Simulation summary

InSb (space group #156), substitutional zinc impurity at the indium site, 1 in 18 by DFT-LDA -> calculated gap between filled and empty levels 0.000 eV
Sr$_3$MgSe$_4$ (space group #221) by GGA-PBEsol -> density 4.484 g/cm³, mean distance to the nearest neighbour 3.033 Å, lattice constant a 6.067 Å, mean distance from Mg to its 6 nearest neighbours 3.033 Å, mean distance from Sr to its 6 nearest neighbours 3.033 Å